Simulation summary

MnFe2CoNi8 in C2/m, +2% uniaxial strain along [100] | DFT-PBE | density of states within about 0.4 eV of the Fermi level 0.876 states/eV per atom | spin polarisation near the Fermi level -39.62 % | largest spin moment on one atom 3.220 μB | energy relative to the unstrained cell 3.463 meV/atom | uniaxial stress, positive in tension 4.902 GPa
RuPd3Si8 in C2/m, under an applied pressure of 4.5 GPa | DFT-PBE | density of states within about 0.4 eV of the Fermi level 0.240 states/eV per atom
Ti2TaCu6Pt3 in Pmm2 | AM05 | density of states within about 0.4 eV of the Fermi level 1.053 states/eV per atom
HfZrTi2Si8 in Amm2, (001) biaxial strain, ε_∥ = +2%, ε_⊥ = 0 | DFT-PBEsol | density of states within about 0.4 eV of the Fermi level 0.295 states/eV per atom | energy relative to the unstrained cell 13.73 meV/atom | mean in-plane stress, positive in tension 6.973 GPa
InSb in Immm | WC | density of states within about 0.4 eV of the Fermi level 0.412 states/eV per atom
CuAsO in Pnma | DFT-PBE | density of states within about 0.4 eV of the Fermi level 0.130 states/eV per atom
Sn3Si3CGe5 in P3m1 | optB88-vdW | density of states within about 0.4 eV of the Fermi level 0.106 states/eV per atom
TiNbN2 in Fd-3m | DFT (LDA) | density of states within about 0.4 eV of the Fermi level 0.441 states/eV per atom
Li8VO6 in R-3, under an applied pressure of 9 GPa | DFT-PBEsol | density of states within about 0.4 eV of the Fermi level 0.239 states/eV per atom | spin polarisation near the Fermi level 99.49 % | largest spin moment on one atom 0.945 μB
WMoGeSi3 in P4mm | PBE+SOC | density of states within about 0.4 eV of the Fermi level 0.156 states/eV per atom
Ti2AlN3 in P63mc, at the lattice parameters of In2AlN3 | LAK | density of states within about 0.4 eV of the Fermi level 0.530 states/eV per atom
TaNbVN3 in P-6m2, P-6m2-type order, 14% pairs of dissimilar atoms | RPBE | density of states within about 0.4 eV of the Fermi level 0.146 states/eV per atom